## CaCoPt4AuSn (#123)
r²SCAN results
remark: the magnetic order is undecided
magnetic moment: 0.33 μB/atom

## KNaTl2V2O7 (#143)
r²SCAN results
magnetic moment: 0.00 μB/atom